DFT results

crystal & symmetry & theory & wire-grid extinction ratio at 248 nm [dB] & wire-grid transmittance at 248 nm [%] \\
\hline
TmHgO (thulium mercury oxide) & P4/nmm, No. 129 & Meep, on r2SCAN & 15.2 & 39 \\